compound & case & functional & remark & result \\
\hline
Si(111) covered by 1 ML H (one per top Si atom) & etch step (*Si)GeH(OH)2 + HF(g) → *SiH + GeHF(OH)2(g) (HF breaking the last Ge-Si back bond), lateral cell area of 1.15 nm² & ωB97M-V//r2SCAN+rVV10 & r2SCAN+rVV10 missed its lab check on barriers & activation barrier (from the adsorbed state) 2.11 eV; transition-state energy (relative to the separated reactants) 1.62 eV; reverse barrier (from the adsorbed products) 2.13 eV \\
chlorine-functionalized SiO2(101) in the α-cristobalite phase with 4.9 Cl per nm² & reaction BuSH → SBu* + H* (by S-H scission, opening one of the surface's Si-O bonds; BuSH = butanethiol), lateral cell area: 1.63 nm² & ωB97M-V//r2SCAN+rVV10 & r2SCAN+rVV10 missed its lab check on barriers; a lower path may exist & activation barrier (from the adsorbed state) 2.20 eV; transition-state energy (relative to the separated reactants) 1.72 eV \\
amorphous Si3N4 surface with 4.3 F/nm² and 4.3 NH/nm² & etch step (*N)SiF3 + H(g) → *N• + SiHF3(g) (H• breaking the last Si-N back bond, from the Si side; once the site has reacted with 2 HF), at a site with one Si that starts bonded to F at 1.57, F at 1.58, F at 1.58 and N at 1.67 Å, whose 1.67 Å bond breaks, 1.16 nm² cell & rev-vdW-DF2//r2SCAN+rVV10 & r2SCAN+rVV10 missed its lab check on barriers; its edge-sharing tetrahedra may be unusually reactive; no saddle was found; one patch of a glass that a learned potential made; one site of one small amorphous model; semilocal DFT tends to lower or remove radicals' barriers; the surface is metastable, as it has a lower form & activation barrier (from the adsorbed state) 0.86 eV; overall barrier (largest rise from any state to a later one, desorption included) 0.86 eV \\
Si(001)-2x1:Cl & reaction PH3(g) + Cl* → PH2* + HCl(g) (exchange with a surface group; the two bonds swap partners) at a surface Ge atom next to Si, 2.36 nm² slab cell & ωB97M-V//r2SCAN+rVV10 & not checked against measurements & activation barrier (from the adsorbed state) 0.83 eV; transition-state energy (relative to the separated reactants) 0.67 eV; reverse barrier (from an intermediate) 0.41 eV \\